DFT results

Task: estimate the RPBE ΔSCF on r²SCAN+rVV10 geometries result for an Al atom (bonded to 2 O and 2 C; one of 2 alike) of gaseous isopropoxodimethylaluminium dimer ([AlMe2(OiPr)]2) (single molecule in vacuum) (remark: its lab check passed, but lacked some of these elements; its calibration, in a metal, may not carry over).
Answer: Al 2p3/2 CEBE (vs. vacuum, calibrated to one measured line) 78.76 eV